Calculated properties

formula  symmetry  system  method  remark  γ_surf [J/m^2]
Co2HfSi2  I4/mmm  (100) surface, 7.5 Å film  optB86b-vdW  doubtful: it includes the strain energy of another functional's geometry  2.89